Computed values

Crystal	Symmetry	System	Theory	Remark	Result
Mo3Si	Pm-3n	interstitial Br, most stable site, Br next to 1 Si and 3 Mo, host Si displaced off the lattice sites	DFT-r2SCAN	-	Br Bader charge -0.95 e; V$_{Bader}$(Br) 15.6 Å3
bare Pt(111)	-	Br atom (bonded to 3 Pt of the surface) of reacted HBr (split into Br (on Pt) and H (on Pt)), coverage 0.94 per nm²	r2SCAN on r2SCAN+rVV10 geometries	other products may be lower	ground-state QTAIM charge of Br -0.14 e; Bader charge on core-ionised Br, counting the hole's positive charge 0.13 e; adsorbate's uptake of Bader electrons in response to core ionisation (overstates the charge transfer) 0.73
pristine Rh(111)	-	Br atom (bonded to Ti, and to Rh of the surface) of intact adsorbed TiBr4, 1.01 nm⁻² coverage	r2SCAN on r2SCAN+rVV10 geometries	partly dissociated, with a bond stretched by over 18%	ground-state QTAIM charge of Br -0.49 e; Bader charge on core-ionised Br, counting the hole's positive charge 0.01 e; adsorbate's uptake of Bader electrons in response to core ionisation (overstates the charge transfer) 0.68
CoSi (cobalt monosilicide)	P2$_1$3	bound Br–vacancy pair, with the vacancy on the Si site,, Br coordination: 7 Co + 6 Si	DFT-r2SCAN	-	Br Bader charge -0.34 e; V$_{Bader}$(Br) 14.2 Å3
hydroxyl-covered anatase TiO$_2$(001) with a terminal OH density of 4.7 × 10¹⁴ cm⁻²	-	Br atom (in Br3Ti; bonded to Ti; one of 2 alike) of the adsorbed product of the step O-H* + TiBr4 → O-TiBr3* + HBr, 0.78 nm⁻² coverage	r2SCAN on r2SCAN+rVV10 geometries	the real surface's full reconstruction is left out; the product may have lower forms	ground-state QTAIM charge of Br -0.49 e; Bader charge on core-ionised Br, counting the hole's positive charge 0.12 e; adsorbate's uptake of Bader electrons in response to core ionisation (overstates the charge transfer) 0.21; range of initial-state Br 3d5/2 core-level shifts among like atoms (max − min) 0.09 eV